DFT results

PBEsol predicts that rhombohedral TlWF$_{6}$ (R$\bar{3}$, #148) has a density of 4.262 g/cm³, a mean distance to the nearest neighbour of 2.010 Å, a lattice constant a of 6.471 Å and a mean distance from the W site to its 6 nearest neighbours of 1.898 Å.

r2SCAN predicts that B7PAs2Sb4 (R3m) has a density of 5.527 g/cm³, a mean distance to the nearest neighbour of 2.121 Å, a lattice constant a of 3.560 Å, a lattice constant c of 61.06 Å and a mean distance from the B site to its 4 nearest neighbours of 2.181 Å.

PBEsol gives monoclinic BiGaO$_{2}$ (C2/m, #12) a density of 8.938 g/cm³, a mean distance to the nearest neighbour of 2.141 Å, a lattice constant a of 5.472 Å, a lattice constant b of 3.134 Å, a lattice constant c of 6.972 Å and a β of the conventional cell of 105.1 °.

HSE06 predicts that cubic Zr$_{2}$La$_{2}$Se$_{7}$ (Fd$\bar{3}$m, #227) has a density of 5.399 g/cm³, a mean distance to the nearest neighbour of 2.741 Å, a lattice constant a of 13.56 Å and a mean distance from the Se site to its first shell of neighbours of 2.734 Å.